Computed values

amorphous InGaZnO4 (cooled at 270 K/ps), O atom (bonded to 1 In, 1 Ga and 2 Zn; to 2 In and 1 Ga without the defect; 3.25 Å from the defect) at interstitial H (charge -1; as a hydroxyl; nearest metals Zn at 2.4 Å, Ga at 2.4 Å, Ga at 2.8 Å, Ga at 3.4 Å and Ga at 3.6 Å); r²SCAN (remark: such values missed their lab check; a learned potential made the glass; metals trap two of the electrons, and in HSE06 such forms are almost never as stable as charge +1; includes a lasting rearrangement of the glass; the sign means little, as η is near 1); quadrupole coupling C_Q of ¹⁷O: -4.03 MHz; field-gradient asymmetry η: 1